- CF<sub>2</sub>O(ads) → CFO(ads) + F(ads) on the Rh(100) surface: rev-vdW-DF2 stretched C-F bond length in the TS geometry (bond breaking) 1.79 Å, imaginary frequency of the transition state (magnitude, rigid slab) 263 cm-1, Q<sub>ads</sub>^TS (Bader, net) -0.86 e, zero-point energy correction to the forward activation energy -0.03 eV